crystal & symmetry & functional & result \\
\hline
SrCa3Se4 & Cmmm & r²SCAN+rVV10 & average Bader volume per Sr atom 18.6 Å³; average Bader volume per Ca atom 14.0 Å³; average Bader volume per Se atom 38.7 Å³ \\
La$_3$Ir$_2$Ga$_4$ & C2/m & r2SCAN & lightness (L*) 76; colour parameter a* 2; CIE b* 2; colour coordinate C* (CIELAB) 3 \\
KMgIrH$_6$ & P312 & r2SCAN & pressure coefficient of the band gap dE_g/dP 5.6 meV/GPa; calculated change in band gap per unit volumetric strain -0.18 eV; calculated dE_g^dir/d ln V -0.26 eV; bulk modulus B 31.6 GPa \\
Cu(H2PO2)2 & Pbca & r²SCAN+rVV10 & average on-site plus induced spin moment μ$_s$ per Cu 1 μ_B \\
BaSc$_2$Si$_3$O$_{10}$ & P2$_1$/m & HSE06 & calculated band-gap energy 6.84 eV \\
ScMg$_3$Zn$_8$ & R3m & r2SCAN & interband imaginary permittivity ε″ at 3 eV 13; interband imaginary permittivity ε″ at 5 eV 3.6 \\
Mg$_3$In$_2$Sn & P4/mmm & r2SCAN & formation energy per atom -0.12 eV/atom \\
C$_6$H$_{14}$F$_4$HfN$_2$O$_2$ & C2/c & r²SCAN+rVV10 & H–C nearest-neighbor distance 1.09 angstrom; C–O nearest-neighbor distance 1.26 angstrom; N–C nearest-neighbor distance 1.31 angstrom; Hf–F nearest-neighbor distance 1.96 angstrom \\
Nb$_2$Co$_3$Ga & P6$_3$/mmc & r²SCAN+SOC & magnetic anisotropy energy density -1.97 MJ/m³; magnetocrystalline anisotropy (MCA) -0.34 meV per magnetic atom; spin magnetization μ₀M 0.91 T \\
ScTaFeRu & F$\bar{4}$3m & r2SCAN & V/N 15.2 A^3/atom \\
Na$_3$ScU$_2$S$_6$ & C2/m & r2SCAN & V/N 22.7 A^3/atom \\
C9H9F3N2O3S & P21 & r²SCAN+rVV10 shifted to the HSE06 gap & RI at 589 nm (31° from the c axis) 1.57; refractive index n along [010] at λ = 589 nm 1.76; RI at 589 nm (vibration direction 41° from a) 1.80 \\